With hybrid DFT (HSE06), we obtain for baddeleyite-type titania (uniaxial strain ε = +1% along [010]) a d_max from O to its first coordination shell of 2.236 Å and an average transverse strain of -0.270 %. Calculations on orthorhombic indium(III) antimonide (Cmcm, No. 63) (at a pressure of 4 GPa) with DFT (r2SCAN) yield a lattice constant a of 5.953 Å, a lattice constant b of 6.152 Å, a lattice parameter c of 17.15 Å, a D_calc of 7.505 g/cm^3, an average nearest-neighbor distance of 2.953 Å and a minimum first-shell coordination distance d_min of Sb of 2.916 Å. In the lab, InSb (zincblende, F-43m) at ambient pressure shows a density of 5.7751 g/cm³ (300 K). With PET-OMat-S (machine-learned potential), we obtain for orthorhombic Cu2NiSn3 (Cmmm, No. 65) an average volume per atom of 19 Å3/atom. Calculations on trigonal LuZrSbO6 (P312, No. 149) (in the LaZrSbO6 lattice) with hybrid DFT (HSE06) yield a calculated direct band gap of 4.553 eV. Calculations on MnSn2TaO8 (Imm2) with hybrid DFT (HSE06) yield a magnetic moment of 0.3 μB per atom. Calculations on tetragonal MgPd5AlGa (I4mm, No. 107) with PET-OMat-S (machine-learned potential) yield a C44 of 71.37 GPa, a Poisson's ratio (Voigt–Reuss–Hill average) of 0.331, a longitudinal sound speed in the polycrystalline material of 4.701 km/s, a polycrystalline transverse sound velocity of 2.361 km/s and a Debye temperature (elastic) of 318.5 K. Calculations on orthorhombic Co2NiAgAl4 (Pmm2, No. 25) with DFT (PBEsol) yield a D_calc of 6.507 g/cm^3, an average nearest-neighbor distance of 2.467 Å, a lattice constant a of 2.876 Å, a lattice constant b of 4.169 Å, a lattice parameter c of 8.350 Å and a ⟨d⟩ from the Ag site to its 14 NNs of 2.752 Å. With HSE06+D3(BJ), we obtain for monoclinic TiVPtS6 (Cm, No. 8) (under biaxial strain of -3% in the (010) plane, other dimensions fixed) a largest local spin magnetic moment μ_spin of 1.171 μ_B.